{"formula": "a single Mo adatom on Cu(111) under 3% of biaxial compression", "xc": "r2SCAN+rVV10", "remark": "this method missed its lab check on metal adatoms", "energy of adsorption from the free atom (negative for stable adsorption) [eV]": -2.571}
{"formula": "amorphous SiOCN with 11% H (modelled as Si40O40N18C10H14)", "case": "reaction Si-N + NH3 → Si-NH2 + H-N of one molecule with one Si-N bond, at one 1.77 Å bond picked as typical, with the attacked Si bonded to 1 O and 3 N, and the leaving N to 3 Si at angles of 119° and 122° to the bond", "xc": "r2SCAN+rVV10", "remark": "this method missed its lab check on reaction energies; the glass is a bond-switching model", "overall reaction energy from the free gas molecule and guest-free glass to the product (negative if downhill) [eV]": 1.20}
{"formula": "amorphous InGaZnO4", "case": "In atom (bonded to 6 O at 2.09 to 2.25 Å), sample 3, generated by quenching, no defect introduced", "xc": "HSE06 on r2SCAN geometries", "remark": "such values missed their lab check, which had only other elements; a learned potential made the glass", "¹¹⁵In NMR quadrupolar coupling parameter C_Q [MHz]": 231}
{"formula": "the gas-phase reaction SiH2 → SiH + H", "xc": "CCSD(T)//PBE0-D3(BJ)", "enthalpy of bond dissociation at 298 K [kJ mol⁻¹]": 318.8}
{"formula": "isolated neutral Cu–Cd diatomic system", "case": "state: lowest found, ratio: interaction energy / unscreened nuclear repulsion energy", "xc": "scalar-relativistic r2SCAN", "remark": "not checked against measurements", "screening function at an interatomic distance of 0.7 Å": 0.0220, "screening function at an interatomic distance of 0.8 Å": 0.0153, "screening function at an interatomic distance of 0.9 Å": 0.0108, "screening function at an interatomic distance of 1 Å": 0.00769, "screening function at an interatomic distance of 1.1 Å": 0.00543, "screening function at an interatomic distance of 1.2 Å": 0.00377}
{"formula": "an isolated pair of neutral Nb and Cs atoms", "case": "lowest electronic state found, relative to the separate atoms", "xc": "scalar-relativistic ωB97M-V", "remark": "not checked against measurements", "interaction energy at a separation of 0.35 Å [eV]": 8588.0, "interaction energy at a separation of 0.4 Å [eV]": 5909.1, "interaction energy at a separation of 0.45 Å [eV]": 4253.8, "interaction energy at a separation of 0.5 Å [eV]": 3165.6, "interaction energy at a separation of 0.6 Å [eV]": 1820.6, "interaction energy at a separation of 0.7 Å [eV]": 1061.0}
{"formula": "CH3CH2CH adsorbed on the Si-terminated HfSi(210) surface (b < c < a)", "xc": "optB88-vdW//rev-vdW-DF2", "remark": "the same calculation in rev-vdW-DF2 missed its lab check", "formation energy referenced to gas-phase CH4 and H2 [eV]": 1.52}
{"formula": "OH-terminated amorphous HfO2 (6.7 OH nm⁻²)", "case": "reaction O-H* + Hf(MeCp)2Me2 → O-Hf(MeCp)Me2* + MeCpH (Hf(MeCp)2Me2 = dimethylbis(methylcyclopentadienyl)hafnium) at a full inhibitor layer of butanethiol (bound by BuSH + OH* → C4H9S* + H2O; 3.3 per nm²), less one molecule per cell,, 1.19 nm² supercell", "xc": "ωB97M-V//r2SCAN+rVV10", "remark": "not checked against measurements; one patch of a glass that a learned potential made", "reaction energy from the separated reactants to the adsorbed products [eV]": -0.99}
{"formula": "LaF3(0001)", "case": "reaction LaI* + 2 F* → La vacancy + LaF2I(g) at a top La atom (originally bonded to 9 F), 1.33 nm² cell", "xc": "ωB97M-V//r2SCAN+rVV10", "remark": "not checked against measurements", "energy to desorb the etch product [eV]": 6.69}
{"formula": "amorphous InGaZnO_x (In/Ga/Zn molar ratio 3/1/1)", "case": "O vacancy (charge +1)", "xc": "LAK on r2SCAN geometries", "remark": "not checked against measurements; a learned potential made the glass; such forms are almost never the stable ones; most sites may ionize in a larger cell; some sites aren't minima in HSE06", "standard deviation of the full EPR spectrum due to In, Ga and H hyperfine coupling, averaged over 19 sites [mT]": 243.5, "minimum standard deviation of the full EPR spectrum due to In, Ga and H hyperfine coupling among 19 sites [mT]": 79.1, "standard deviation σ of the entire electron paramagnetic resonance spectrum due to indium, gallium and hydrogen hyperfine splittings, largest of 19 sites [mT]": 698.8, "spread in overall ESR rms width from combined In, Ga and H hfs (1σ over 19 sites) [mT]": 141.9}
{"formula": "SiF(NH3)⁺ formation from gaseous SiF2(NH3)⁺ by neutral loss of F", "xc": "ωB97M-V//ωB97X-D3(BJ)", "remark": "not checked against measurements", "dissociation energy (T = 0 K) [eV]": 4.20}
{"formula": "the gas-phase reaction MnI(CO)5 → Mn(CO)5 + I", "xc": "PBE0-D3(BJ)", "Mn-L bond length in the reactant (L = leaving ligand, bound through I) [Å]": 2.684, "total Mayer-Wiberg bond order to the leaving ligand": 0.43, "relaxed force constant (1/compliance constant) of the scissile bond [N/m]": 124, "q_Bader(LG), reactant (LG = leaving group) [e]": -0.39, "bond snapping energy (electronic, unrelaxed fragments) [kJ mol⁻¹]": 250}
{"formula": "dissociation of SiIN(C(CH3)(NCH3))(CH3)* into SiN(C(CH3)(NCH3))(CH3)* and I* on Ru/Si-terminated RuSi(110) (CsCl structure)", "xc": "harmonic transition-state theory on optB88-vdW//rev-vdW-DF2", "remark": "the same calculation in rev-vdW-DF2 missed its lab check on barriers; the surface itself rearranges", "log10(k_f/s⁻¹) at 200 °C": 8.1, "log10(k_f/s⁻¹) at 300 °C": 8.9, "log10(k_f/s⁻¹) at 400 °C": 9.4, "log10 of the backward rate constant in site⁻¹ s⁻¹ at 300 °C and unit coverages": 10.5}
{"formula": "beta-Si3N4", "case": "V_N–C_Si center, charge -2, C1 symmetry, atom: the defect's C, with 2 N and 1 Si as neighbours", "xc": "r2SCAN", "remark": "further local modes may be missing", "largest eigenvalue of the on-site force-constant matrix (all other atoms held fixed) [eV/Å²]": 33.5, "on-site IFC (intermediate axis, other atoms fixed) [eV/Å²]": 27.8, "minimum principal value of the onsite force-constant tensor Φ_ii (all other atoms clamped) [eV/Å²]": 9.43}
{"formula": "TiN (100), bare", "case": "MoO2Br2 adsorbed on a full inhibitor layer of acetic acid (bound by AcOH → C2H3O2* + ½ H2; 5.6 per nm²), 1.78 nm² supercell, gas pressure 10 Pa", "xc": "transition-state theory on rev-vdW-DF2//r2SCAN+rVV10", "remark": "not checked against measurements; the adsorbed precursor is ionized, so this holds only at about one per cell; with estimated vibrations", "base-10 logarithm of the equilibrium fractional coverage of the intact adsorbate at 400 °C, without reactions": -9.1}
{"formula": "aqueous reaction of H3PO4 with Si(NHSiH3)2(NH2)–NHSiH3 (a molecular model of silicon nitride) to cleave the Si–N linkage", "case": "plus 3 explicit H2O, etchant conc. 1 M, proceeding associatively", "xc": "ωB97M-V/SMD//B3LYP-D4", "remark": "this method missed its lab check; ωB97M-V's Si-N barriers are far below those from measured etch rates", "Gibbs energy of activation at 25 °C taken as the largest increase from the reactants or any preceding minimum [kJ mol⁻¹]": 29.9, "log10 of the Eyring rate constant per bond (s⁻¹) at 25 °C and 1 M etchant": 7.6, "log10 of the dilute-limit bimolecular TST rate constant per bond in M⁻¹ s⁻¹ at 25 °C": 9.4}
{"formula": "gas-phase dissociation ZrMeF3 → ZrMeF2 + F", "xc": "ωB97M-V//ωB97X-D3(BJ)", "remark": "not checked against measurements", "0 K bond dissociation energy [eV]": 6.86}
{"formula": "oxygen vacancy in 3:2:1 amorphous In-Ga-Zn oxide (In:Ga:Zn cation ratio)", "case": "174-atom supercell, sample 8", "xc": "DD-PBE0", "remark": "a learned potential made the glass; not checked against measurements", "energy of the conduction band minimum relative to the (+2/0) transition level, between each charge state's most favourable site [eV]": 0.36}
{"formula": "amorphous In-Ga-Zn oxide (In:Ga:Zn = 2:2:1)", "case": "O atom (bonded to 1 In and 2 Ga at 1.82 to 2.12 Å), defect-free, quenched sample 5", "xc": "r2SCAN", "remark": "such values missed their lab check; a learned potential made the glass", "C_Q (e²qQ/h) of ¹⁷O [MHz]": 4.45, "electric field gradient asymmetry parameter": 0.79}
{"formula": "RhCl(CO)2 adsorbed on Al/Rh-terminated RhAl(110) precovered with 11.9 H per nm²", "case": "1.01 nm² cell", "xc": "optB88-vdW//rev-vdW-DF2", "remark": "the same calculation in rev-vdW-DF2 missed its lab check on clean surfaces; an adsorbed state may be short-lived; it may split as it lands", "ΔΔE_ads vs. clean surface (positive = weaker binding) [eV]": 0.28}
{"formula": "orthorhombic Pca2_1 Hf0.5Zr0.5O2 with Y and Ti on 6.25% and 3.12% of the cation sites and compensating V_O on 1.56% of the O sites", "case": "0 GPa, Zr15Hf14Y2TiO63 quasirandom supercell, single configuration", "xc": "r2SCAN+rVV10", "ε_r^S (static, mean)": 24.3, "κ along the long axis a (static, fixed strain)": 20.5, "low-frequency dielectric constant along [010], clamped cell": 24.9, "static relative permittivity ε_r along the polar c-axis at constant strain": 27.4}
{"formula": "HfCl4 adsorbed on bare β-Ga2O3(010)", "case": "coverage 0.73 per nm², intact", "xc": "RPBE-D3//r2SCAN+rVV10", "remark": "not checked against measurements; the surface is metastable, as it has a lower form; at best metastable, as a reacted form is lower in r2SCAN+rVV10; a bond of the surface opens", "electronic adsorption energy ΔE_ads, exothermic negative [eV]": -2.99}
{"formula": "Y on Ta's site in amorphous Ta2N", "case": "mean over sites", "xc": "PBEsol on r2SCAN geometries", "remark": "not checked against measurements; a learned potential made the glass", "substitutional formation energy referenced to bulk Y and bulk Ta [eV]": 0.23}
{"formula": "elementary step Si2H6* → SiH3SiH2* + H* on the Si-terminated (011) surface of MnP-type RhSi (axes b < a < c)", "xc": "r2SCAN+rVV10//rev-vdW-DF2", "remark": "the same calculation in rev-vdW-DF2 missed its lab check; no saddle, as the path falls straight to the products", "forward barrier on the proposed reaction coordinate, measured from the adsorbed reactant [eV]": 0.12, "peak energy of the proposed reaction pathway with respect to the gaseous reactant [eV]": -0.93}
{"formula": "amorphous InGaZnO_x (In/Ga/Zn molar ratio 1/3/6)", "case": "O atom (bonded to 1 In, 1 Ga and 1 Zn; to 1 In, 1 Ga and 2 Zn without the defect; 3.86 Å from the defect) at interstitial H (charge -1; as a hydroxyl; nearest metals Zn at 2.4 Å, Zn at 2.5 Å, Zn at 2.6 Å, Ga at 2.6 Å and Zn at 3.0 Å)", "xc": "LAK on r2SCAN geometries", "remark": "such values missed their lab check; a learned potential made the glass; metals trap two of the electrons, and in HSE06 such forms are almost never as stable as charge +1; includes a lasting rearrangement of the glass", "C_Q (e²qQ/h) of ¹⁷O [MHz]": -3.54}
{"formula": "CoCl adsorbate on the Co/Si-terminated CoSi(100) facet", "xc": "rev-vdW-DF2", "remark": "this method missed its lab check", "formation energy, ΔE_form, using solid Co, HCl gas and H2 gas as references [eV]": -0.84}
{"formula": "an isolated pair of neutral Al and Sc atoms", "case": "lowest electronic state found, positive if the Sc end is positive", "xc": "scalar-relativistic r2SCAN", "dipole moment μ at an interatomic distance of 0.45 Å [D]": 2.08, "dipole moment μ at an interatomic distance of 0.5 Å [D]": 2.33, "dipole moment μ at an interatomic distance of 0.6 Å [D]": 2.94, "dipole moment μ at an interatomic distance of 0.7 Å [D]": 3.11, "dipole moment μ at an interatomic distance of 0.8 Å [D]": 2.77, "dipole moment μ at an interatomic distance of 0.9 Å [D]": 3.40}
{"formula": "amorphous In-Ga-Zn oxide (In:Ga:Zn = 4:2:3)", "case": "O atom (bonded to 1 In, 1 Ga and 1 Zn; 3.94 Å from the defect) at interstitial H (charge +1; as a hydroxyl; nearest metals Zn at 2.3 Å, Zn at 2.4 Å, In at 2.7 Å, In at 2.8 Å and Ga at 2.9 Å)", "xc": "HSE06 on r2SCAN geometries", "remark": "such values missed their lab check; a learned potential made the glass; the structure isn't a minimum in HSE06; includes a lasting rearrangement of the glass", "C_Q (e²qQ/h) of ¹⁷O [MHz]": 4.59}
{"formula": "gas-phase reaction La(OtBu)3 + NH3 → La(NH2)(OtBu)2 + tBuOH", "xc": "transition-state theory on r2SCAN-D4//PBE0-D3(BJ)", "remark": "not checked against measurements; the saddle lies below the separated products; the reactants first form a complex; the barrier from the reactants' complex may be much higher", "log10 of the rate per molecule in s⁻¹ at a co-reactant partial pressure of 100 Pa and 200 °C": -0.7, "log10 of the rate per molecule in s⁻¹ at a co-reactant partial pressure of 100 Pa and 300 °C": 1.2, "log10 of the rate per molecule in s⁻¹ at a co-reactant partial pressure of 100 Pa and 400 °C": 2.5}
{"formula": "dissociation step *MoO(C2H4)Cl2 → *MoOCl2 + *C2H4 on the (110) facet of Mo", "xc": "harmonic transition-state theory on RPBE//rev-vdW-DF2", "remark": "further bonds break past the saddle", "log10(k_f/s⁻¹) at 200 °C": 7.5, "log10(k_f/s⁻¹) at 300 °C": 8.5, "log10(k_f/s⁻¹) at 400 °C": 9.2, "log10 of the backward rate constant in site⁻¹ s⁻¹ at 300 °C and unit coverages": 4.8}
{"formula": "CHC/Ir(111)", "case": "surface cell area 1.03 nm²", "xc": "optB88-vdW//rev-vdW-DF2", "average formation energy per adsorbate at a coverage of 1.0 nm⁻², relative to gas-phase CH4 and H2 [eV]": 2.62, "average formation energy per adsorbate at a coverage of 1.9 nm⁻², relative to gas-phase CH4 and H2 [eV]": 2.72, "average formation energy per adsorbate at a coverage of 2.9 nm⁻², relative to gas-phase CH4 and H2 [eV]": 2.77, "average formation energy per adsorbate at a coverage of 3.9 nm⁻², relative to gas-phase CH4 and H2 [eV]": 2.81}
{"formula": "aqueous conversion of [CoF5(H2O)]²⁻ (octahedral, singlet) to [CoF5]²⁻ (trigonal bipyramidal, quintet)", "case": "balanced with H2O(l)", "xc": "ωB97M-V/SMD//B3LYP-D4 with no outer waters", "remark": "not checked against measurements; a species may have a lower form", "ΔG°(25 °C) [kJ mol⁻¹]": -15.8}